Computed values

PBEsol predicts that SmInSn2 (P4/mmm) has a ρ of 8.31 g/cc and a N(EF) of 0.44 per eV per atom.
PBE gives CaF₃Rb (Pm-3m) a heat of formation of -3.45 eV/atom.
r2SCAN predicts that La4Cu3ReO12 (Pmmn) (remark: the magnetic order is undecided) has a largest atomic magnetic moment of 0.44 μ_B, a saturation magnetisation μ_0M_s of 0.08 T and an energy by which FM order is favored over the best competing order of 0.0 meV per magnetic atom.
HSE06+D3 predicts that BPtTe₃ (R-3) has a V/N of 21.3 Å3/atom.
r2SCAN gives Tl2InBr3 (Amm2) an ε∞ (r2SCAN) of 5.94.
r2SCAN predicts that CoTi2S4 (C2/m) has a calculated electronic band gap of 0.00 eV.
PBEsol+U+V (U and V by linear response) predicts that AlO₄V₂ (I4₁md) (element: V) has a largest atomic magnetic moment from PBEsol+U+V of 1.89 μ_B.
r2SCAN gives GaH₄InRb₂ (Pmma) a V/N of 21.9 Å3/atom.
r2SCAN+rVV10 gives Ni₂SiV₃ (Fd-3m) a magnetic moment per atom of 0.83 Bohr magnetons per atom.
PBE predicts that Ga₄Sr (I4/mmm) has a heat of formation of -0.42 eV/atom.
r2SCAN+U+V gives AlBFeO₄ (Pnma) (element: Fe) an average Hubbard interaction ⟨U⟩ by the linear-response (LR) method at the r2SCAN level of 6.30 eV and a mean extended Hubbard parameter V for metal–ligand pairs (r2SCAN, linear response) of 0.70 eV.
r2SCAN+rVV10 gives H₂NaO₄Sb (Fdd2) a ρ of 4.65 g/cc, an energy above the convex hull of competing phases of 36 meV/atom and an atomization energy per atom of 4.01 eV/atom.